First-principles data

We ran r2SCAN+rVV10 on TmMg(110) on top of TiO2(110) [P42/mnm] and found that its shortest nearest-neighbor distance across the interface is 2.11 Å and its interfacial dipole energy is -1.18 eV.
We ran r2SCAN+rVV10 on Cs(110) on top of cubic ZnS(110) and found that its shortest nearest-neighbor distance across the interface is 3.29 Å and its interfacial dipole energy is -1.85 eV.
When P-3m1 PtSe2(0001) on Pmn21 Ag3AsS4(010) is calculated with r2SCAN+rVV10, the shortest nearest-neighbor distance across the interface is 2.83 Å and the interfacial dipole energy is -0.354 eV.
We ran r2SCAN+rVV10 on Mn2Au(001) on top of Ca2Si(100) and found that its shortest nearest-neighbor distance across the interface is 2.69 Å and its interfacial dipole energy is 2.43 eV.